formula  space group  case  method  result
SnSi6C7  R3m  -2.4% uniaxial strain along [0001]  PBEsol  total energy per atom referenced to zero strain 10.16 meV atom⁻¹; uniaxial stress σ (positive in tension) -12.22 GPa
K3BiO3  P2_13  -1.5% biaxial strain in the (111) plane  PBEsol  total energy per atom referenced to zero strain 1.226 meV atom⁻¹; average of the two in-plane principal stresses (tension taken as positive) -0.557 GPa